crystal; symmetry; system; method; remark; surface energy [J/m2]; observed
ordered BeHg0.5Zn0.5Se2(010); Cm, monoclinic; 5.8 Å thin film; r2SCAN; -; 0.3; -
Sn3Pt7(110); C2/m, monoclinic; 7.6 Å thin film; rMS-RPBEl; doubtful: it includes the strain energy of another functional's geometry; 1.4; -
YBa2O3F(100); P4/nmm, tetragonal; 10.8 Å thin film; TM; doubtful: it includes the strain energy of another functional's geometry; 0.8; -
Al5Ni2CoRu2(110); P4/mmm, tetragonal; 8.3 Å thin film; SevenNet-l3i5 (machine-learned potential); -; 1.9; -
NiAs-type niobium monosulfide(11-20); -; 6.5 Å thin film; MACE-MPA-0 (machine-learned potential); -; 0.9; -
Ir5WV4(110); P4/mmm, tetragonal; 7.7 Å thin film; HSE06; doubtful: it includes the strain energy of another functional's geometry; 3.5; -
KNaSmNbO5; P4/nmm; (100) surface, 8.5 Å film; MACE-MPA-0 (machine-learned potential); -; 0.7; -
ZnCoY2(110); Fm-3m, cubic; 7.2 Å thin film; r²SCAN+rVV10; doubtful: it includes the strain energy of another functional's geometry; 1.4; -
PdRh5(110); P4/mmm, tetragonal; 7.6 Å thin film; r2SCAN; -; 2.5; -
CoRh(110); I41/amd, tetragonal; 6.4 Å thin film; r2SCAN; -; 2.3; -
Ga4Cu2YCa(110); Amm2, orthorhombic; 8.9 Å thin film; r2SCAN; -; 1.3; -
Zn4Th(100); I4/mmm, tetragonal; 8.4 Å thin film; r²SCAN+SOC; -; 1.5; -
AlAg3(001); C2/c, monoclinic; 7.0 Å thin film; mBEEF; doubtful: it includes the strain energy of another functional's geometry; 0.8; -
CaHgBr2; R-3m; (11-20) surface, 6.2 Å film; LDA; -; 0.3; -
InBa2(100); Pnma, orthorhombic; 11.7 Å thin film; PET-OMat-S (machine-learned potential); -; 0.3; -
Pt3Fe2(010); Fdd2, orthorhombic; 12.9 Å thin film; PBEsol; doubtful: the cells may differ in a second way, such as a distortion that only some of them made, so their differences needn't come from the stated change; 2.1; -
Sn2Al3PtCa3(10-10); P-62m, hexagonal; 18.8 Å thin film; PBEsol; -; 1.0; -
rock-salt indium(III) arsenide(001); Fm-3m, cubic; 11.3 Å thin film; r²SCAN+SOC; doubtful: it includes the strain energy of another functional's geometry; 0.4; InAs (F-43m): surface energy = 0.43 J/m² (single crystal, (110) face, indentation)
InAuPd4(010); C2/m, monoclinic; 7.8 Å thin film; r2SCAN; -; 1.5; -
Ti7Sn4; R-3m; (10-11) surface, 9.5 Å film; r2SCAN; -; 1.7; -
Al2AuCa(001); Cmcm, orthorhombic; 3.5 Å thin film; HSE06; doubtful: it includes the strain energy of another functional's geometry; 1.3; -
CoVAs(001); Pnma, orthorhombic; 13.7 Å thin film; LDA; doubtful: it includes the strain energy of another functional's geometry; 2.4; -
ordered InAs0.2Sb0.8(11-20); R-3m, rhombohedral; 6.3 Å thin film; HSE06; doubtful: it includes the strain energy of another functional's geometry; 0.4; -
Ga2InN2As(100); Imm2, orthorhombic; 6.9 Å thin film; HSE06; doubtful: it includes the strain energy of another functional's geometry; 0.6; -
La2I5; P21/m; (001) surface, 14.7 Å film; MACE-MPA-0 (machine-learned potential); -; 0.1; -
Sn2La4O(100); I4/mmm, tetragonal; 4.8 Å thin film; MACE-MPA-0 (machine-learned potential); -; 0.7; -
Ir2LaGeP(100); P4/nmm, tetragonal; 8.3 Å thin film; r²SCAN+SOC; -; 1.1; -
V2Ta3C5(100); C2/m, monoclinic; 17.7 Å thin film; HSE06; doubtful: it includes the strain energy of another functional's geometry; 3.4; -
Sc3Se; Cmcm; (001) surface, 16.9 Å film; vdW-DF3-opt2; doubtful: it includes the strain energy of another functional's geometry; 1.6; -
InCo2Hf2(100); P4/mbm, tetragonal; 3.5 Å thin film; HSE06; doubtful: it includes the strain energy of another functional's geometry; 1.9; -
Ca2Cu2Sn; C2/c; (010) surface, 5.6 Å film; HISS; doubtful: it includes the strain energy of another functional's geometry; 0.8; -
Ti5Pd; Cmmm; (100) surface, 4.4 Å film; PBEsol; -; 1.9; -